Simulation summary

At the DFT-LDA level, In$_{2}$GaAsSb$_{2}$(010) surface (Imm2, #44) (13.3 Å thick layer) (remark: doubtful: it includes the strain energy of another functional's geometry) shows a surface energy of 0.55 J/m².
At the DFT (PBE) level, a freestanding sheet of tantalum(IV) sulfide (remark: doubtful) shows a density of states within about 0.4 eV of the Fermi level of 0.601 states/eV per atom.
At the DFT (PBE) level, lead(II) fluoride(001) surface (P2$_{1}$2$_{1}$2$_{1}$, #19) (16.1 Å thick layer) shows an electron affinity of 2.27 eV.
At the hybrid DFT (HSE06) level, the (11-20) surface of CdHgSTe (R3m) (6.5 Å film) shows an electron affinity of 4.05 eV.
According to DFT (r2SCAN), the point defect Mg$_\text{Si}$ (next to 3 C) in Si$_{3}$C (R3m, #160) (1 in every 21 substituted) has a lattice constant a of 3.404 Å, a lattice constant c of 17.77 Å, a mean distance from the doped site to its 3 nearest neighbours of 2.284 Å and a change in volume per atom of 1.271 %.
According to PW91, the point defect V$_\text{In}^{×}$ (next to 1 As and 3 P) in ordered InP$_{0.75}$As$_{0.25}$ (Amm2, #38) (32-site supercell) (remark: doubtful) has a net spin moment of the cell of 0.222 μB and a largest spin moment on one atom of 0.136 μB.
At the HSE06@PBE level, a freestanding sheet of 4H-gallium(II) selenide (2 layers thick) shows an electron affinity of 3.66 eV. Experimentally, GaSe (phase not stated) has an electron affinity of 3.35 eV.
At the HSEsol level, tetragonal zircon BVO shows a calculated band gap of 3.65 eV.
At the DFT-LDA level, Cl substituting for Br in RbSn2AsBr2 (P-6m2) (1 in 8) shows a calculated gap between filled and empty levels of 0.070 eV.
According to DFT (PBEsol), ε-Cu$_{3}$Sn(100) surface (Pmmn, #59) (8.5 Å thick layer) has a mean distance to the nearest neighbour of 2.599 Å, a distance between the film's outermost nuclei of 6.784 Å and a shortest distance between two atoms of 2.554 Å.
At the SevenNet-0+D3(BJ) (machine-learned potential) level, a neutral Al vacancy (site 1 of 3) in Al6P5N (P31m) (36-atom cell, from the pure elements) shows a formation energy of 2.83 eV.
At the DFT (PBEsol) level, a (100)-oriented slab of MoPt (film thickness ca. 9 Å, {0001} surface in the underlying hexagonal setting, Ti substitution at the outermost Mo positions) shows a density of states within about 0.2 eV of the Fermi level of 1.203 states/eV per atom.
At the PBEsol+D3 level, thortveitite-type indium germanate(110) surface (C2/m, #12) (5.3 Å thick layer) shows an ionization energy of 7.34 eV.
At the DFT-LDA level, GaAlN2 (Pmn21) shows a calculated smallest direct gap of 2.747 eV.
According to DFT (PBEsol), pyrite-type nickel diarsenide has a density of states within about 0.4 eV of the Fermi level of 0.312 states/eV per atom.
At the WC level, niobium phosphide(110) surface (I4$_{1}$md, #109) (12.9 Å thick layer) shows a work function of 3.96 eV.
At the DFT (PBE) level, matlockite-type BaFCl(100) surface (11.1 Å thick layer) shows an electron affinity of 1.21 eV.
According to EAM (force field), fcc nickel(111) surface (5.9 Å thick layer) has a surface energy of 1.44 J/m². As measured, Ni (Fm-3m) has a mean surface energy of 1.73 J/m².
At the DFT (PBE) level, TiW$_{2}$ (Cmmm, #65) shows a density of states within about 0.4 eV of the Fermi level of 0.938 states/eV per atom.
According to DFT (PBEsol), iron (Fm$\bar{3}$m, #225) has a lattice constant a of 3.404 Å. In experiments on it, a = 3.591 Å (γ, fcc, 295 K).
According to rev-vdW-DF2, a freestanding sheet of r-boron nitride (2 layers thick) (remark: doubtful) has an ionization energy of 5.91 eV.
At the DFT (PBEsol) level, ordered In$_{0.25}$Ga$_{0.25}$Al$_{0.5}$P$_{0.75}$As$_{0.25}$ (Pm, #6) shows a formation energy of -0.39 eV per atom.
According to DFT-LDA, a freestanding sheet of Si$_{3}$H (P$\bar{3}$m1, #164) (1L) has an ionization energy of 4.74 eV.
At the DFT-LDA level, a freestanding sheet of NiClI (R3m, #160) (2 layers thick) (remark: doubtful) shows a work function of 5.74 eV.